rhombohedral Ni3C: theory against experiment

Lattice constant c: calculated: DFT (PBEsol) 12.8 Å; DFT (PBE) 12.99 Å; DFT (r2SCAN) 12.82 Å | measured: 12.92 Å; 12.99 Å (trigonal)
Lattice constant a: calculated: DFT (PBE) 4.598 Å; DFT (r2SCAN) 4.551 Å; DFT (PBEsol) 4.53 Å | measured: 4.553 Å (rhombohedral, hexagonal axes); 4.583 Å (trigonal)